Simulation summary

[PBE+D3(BJ)] CuAu-I ordered InGaAs2 in P-4m2, neutral Ga-on-As antisite, under +1.5% of biaxial strain in the (001) plane, 32-atom cell, from the pure elements (remark: doubtful: it includes the strain energy of another functional's geometry): defect formation energy = 1.9 eV
[GGA-PBE] C5 Ta8 in No. 166, neutral Ta vacancy (3-fold site), 26-atom supercell, Ta-rich conditions: defect formation energy = 3.0 eV
[PET-OMat-S (machine-learned potential)] Mn1 Se1 in No. 166, neutral Mn-on-Se antisite, 28-atom supercell, Se-rich conditions: defect formation energy = 4.2 eV
[GGA-PBEsol] Ga4 In2 P3 Sb3 in No. 25, neutral Ga-on-Sb antisite (site 2 of 2), 24-atom cell, μ_i = μ_i(pure element): defect formation energy = 0.8 eV